Calculated properties

- Hf3MoRu2 (P4/mmm, #123): r²SCAN ΔEf -0.6 eV/atom
- HfSnO4 (I41/amd, #141): r²SCAN (remark: without LO-TO splitting) ω_max(Γ) 864 1/cm
- SnTe (tin telluride) (R-3m, #166), -0.75% (0001) biaxial strain: r2SCAN+rVV10 lowest q = 0 optical phonon frequency ν_opt (minus sign if imaginary) 52.30 1/cm
- Ca2CuZnO4 (P4/mmm, #123): SevenNet-l3i5 (machine-learned potential) (remark: without LO-TO splitting) ω_max(Γ) 715 1/cm
- Zr2PdGe (P4/mmm, #123): PBEsol+DMFT calculated band gap Eg 0.0 eV
- IrAu3 (I4/mmm), on the lattice of IrPt3: LDA+SOC electronic density of states near the Fermi level (within about 0.2 eV) 0.788 states/eV per atom, Fermi velocity averaged over the Fermi surface 2.886 10⁵ m/s
- BaAg2Br8 (I422), -1% uniaxial strain along [110]: GGA-PBEsol ΔE vs. the undeformed cell 0.230 meV atom⁻¹, applied uniaxial stress (σ > 0 for tension) -0.244 GPa
- Ba2Cu2CoO2Se2 (I4/mmm, #139): PET-OMat-S (machine-learned potential) (remark: doubtful: it relaxed to a cell whose proportions differ from the given one's by over 8%) volume per atom 19 Å^3/atom